crystal, symmetry, system, functional, result
titanium carbide (TiC), Fm-3m, "H interstitial migration, highest saddle point along the three-dimensional migration path, H adjacent to 4 C and 4 Ti", DFT (r2SCAN), shortest H-C distance 1.89 Å; shortest H-Ti distance 1.92 Å; distance of H from the nearest ideal Ti site 1.88 Å; length of H's hop 1.29 Å
tantalum aluminum carbide (Ta2AlC), P63/mmc, "H interstitial migration, rate-limiting transition state for 3D diffusion, H adjacent to 1 C", DFT (r2SCAN), shortest H-C distance 1.16 Å; distance of H from the nearest ideal C site 1.08 Å; length of H's hop 4.23 Å